Simulation summary

HSE gives AlCaYZn (P4mm, no. 99) a DOS near E_F (about ±0.2 eV) of 0.459 states/eV per atom and an average band velocity magnitude at E_F of 5.258 10⁵ m/s.
SevenNet-l3i5 (machine-learned potential) gives CdCuSi (F4̄3m, no. 216) (remark: without LO-TO splitting) a maximum zone-center phonon frequency (no LO-TO splitting) of 238 cm⁻¹.